{"compound": "theta-Al₂O₃", "system": "magnesium replacing aluminum neighboring interstitial hydrogen, charge -1, spin 1/2, on the Al site with 6 O at a mean 1.93 Å, about C1 symmetry, nucleus: O with 1 H at 1.43 Å, 2 Al at 1.75 to 1.87 Å and 1 Mg at 2.06 Å, 1.43 Å from the atom with the most spin", "method": "PBEsol on HSE06 geometries", "remark": "this charge is never the stable one", "isotropic hyperfine parameter a for ¹⁷O [MHz]": -154, "anisotropic ¹⁷O hyperfine coupling constant b (A∥ = a + 2b) [MHz]": -32.2, "¹⁷O quadrupole coupling constant [MHz]": 2.48, "atomic spin population (Voronoi partitioning) [electrons]": 0.205}
{"compound": "baddeleyite (ZrO₂)", "system": "tin replacing zirconium, charge -1, spin 1/2, about C1 symmetry, nucleus: O with 2 Zr at 2.03 to 2.12 Å and 1 Sn at 2.10 Å, 2.1 Å from the atom with the most spin", "method": "DD-PBE0 on HSE06 geometries", "remark": "this charge is never the stable one", "isotropic hyperfine parameter a for ¹⁷O [MHz]": -74.1, "anisotropic ¹⁷O hyperfine coupling constant b (A∥ = a + 2b) [MHz]": -9.43, "¹⁷O quadrupole coupling constant [MHz]": -2.85, "atomic spin population (Voronoi partitioning) [electrons]": 0.066}
{"compound": "orthorhombic hafnium oxide HfO₂", "space_group": "Pca2₁", "system": "nitrogen replacing oxygen neighboring silicon replacing hafnium, charge 0, spin 1/2, on the O site with 3 Hf at a mean 2.10 Å, about C1 symmetry, nucleus: O with 3 Hf at 2.01 to 2.16 Å, 2.88 Å from the atom with the most spin", "method": "r²SCAN on HSE06 geometries", "remark": "this charge is never the stable one; the electron may be partly the host's own; in a test radical the isotropic part was over 25% off the all-electron value", "isotropic hyperfine parameter a for ¹⁷O [MHz]": -6.68, "anisotropic ¹⁷O hyperfine coupling constant b (A∥ = a + 2b) [MHz]": -3.04}
{"compound": "hafnium zirconium oxide HfZrO₄", "space_group": "Pc", "system": "gold replacing hafnium, polar orthorhombic phase, Hf and Zr in alternate (001) planes, charge 0, spin 1/2, about C1 symmetry, nucleus: O with 1 Au at 2.05 Å, 1 Hf at 2.19 Å and 2 Zr at 2.20 to 2.32 Å, 2.56 Å from the atom with the most spin", "method": "DFT-HSE06", "isotropic hyperfine parameter a for ¹⁷O [MHz]": -11.5, "anisotropic ¹⁷O hyperfine coupling constant b (A∥ = a + 2b) [MHz]": -6.22, "¹⁷O quadrupole coupling constant [MHz]": -6.26, "asymmetry parameter η": 0.17, "atomic spin population (Voronoi partitioning) [electrons]": 0.032, "integrated s spin density inside the atomic PAW sphere [electrons]": 0.002}